First-principles data

T-phase (P42/nmc) HfO₂ (101) film with 5 layers of metal ions and vacuum on both sides, indexed on a 3.6 × 3.6 × 5.2 Å cell, with 1 NH3 taken up on each face per 45 Å² cell | LDA on r2SCAN+rVV10 geometries (remark: not checked against measurements; it may have no barrier to the lower form; only metastable) | surface energy γ (mean of both faces, relative to the crystal and free NH3 at 0 K): 0.87 J m⁻² | ΔE vs. bulk m-phase (P21/c) and free NH₃ at 0 K: 358.3 meV per cation | ΔE_ads per NH₃ vs. the bare slab (exothermic if negative): -1.685 eV
gaseous Mn(hfac)2, hfac: hexafluoroacetylacetonato | PBE0-D3(BJ) | dipole moment: 0.01 D | energy of the highest occupied molecular orbital: -7.75 eV | calculated H-L gap: 4.30 eV | zero-point vibrational energy: 352.9 kJ/mol | S°(298 K): 739 J/(mol K) | harmonic wavenumber of the strongest infrared band: 1242 cm-1
amorphous InGaZnO4, Zn atom (bonded to 4 O at 1.86 to 2.11 Å), defect-free, quenched sample 7 | LAK on r2SCAN geometries (remark: such values missed their lab check; a learned potential made the glass) | ⁶⁷Zn NMR quadrupolar coupling parameter C_Q: -29.1 MHz
diamond-cubic germanium (Fd-3m), Ni in an interstitial position, neutral, 1e20 defects/cm³ | HSE06 (partly with r2SCAN force constants) + T-matrix and Boltzmann transport (remark: the same calculation in r2SCAN missed its lab check; rough, as an atom is too loosely held to be harmonic) | lattice thermal conductivity κL at 300 K with the defect modeled as a massless force-constant perturbation: 52.0 W/(m K)